Calculated properties

## lanthanum monogermanide in F-43m
BEEF-vdW results
remark: doubtful: it includes the strain energy of another functional's geometry
energy difference ΔE with respect to the Cmcm phase: 787.7 meV/atom

## hafnium digermanide in P6/mmm
WC results
remark: doubtful: it includes the strain energy of another functional's geometry
energy difference ΔE with respect to the Cmcm phase: 536.8 meV/atom

## YPd in Pm-3m
WC results
remark: doubtful: it includes the strain energy of another functional's geometry
energy difference ΔE with respect to the Cmcm phase: 33.21 meV/atom

## IrSn in R-3m
RPA@r²SCAN results
energy difference ΔE with respect to the Cmcm phase: 304.6 meV/atom

## Hf2FeSi in I-4m2
DFT (r2SCAN) results
remark: doubtful: the cells may be in different spin or electronic states, so their differences needn't come from the stated change
energy difference ΔE with respect to the Cmcm phase: 71.53 meV/atom

## CeGa in Pm-3m
PET-OMat-S (machine-learned potential) results
energy difference ΔE with respect to the Cmcm phase: 9.11 meV/atom

## CoIr2Nb in Ama2
rMS-RPBEl results
remark: doubtful: it includes the strain energy of another functional's geometry
energy difference ΔE with respect to the Cmcm phase: 17.47 meV/atom

## CeNi in R-3m
RPA@r²SCAN results
remark: doubtful: it includes the strain energy of another functional's geometry
energy difference ΔE with respect to the Cmcm phase: 325.0 meV/atom